| crystal | system | functional | remark | mode-averaged phonon scattering rate at 0.5 THz due solely to defect-induced mass disorder [ns⁻¹] | mode-averaged phonon scattering rate at 1 THz due solely to defect-induced mass disorder [ns⁻¹] | mode-averaged phonon scattering rate at 1.5 THz due solely to defect-induced mass disorder [ns⁻¹] | mode-averaged phonon scattering rate at 2 THz due solely to defect-induced mass disorder [ns⁻¹] |
|---|---|---|---|---|---|---|---|
| indium(III) arsenide | C-on-As substitution (C_As), charge -1, no free-carrier scattering, 1e20 defects/cm³ | r2SCAN + T-matrix and Boltzmann transport | this method missed its lab check on dopants that give free carriers; the host's gap nearly or wholly closes in this functional | 0.018 | 0.38 | 4.1 | 8.4 |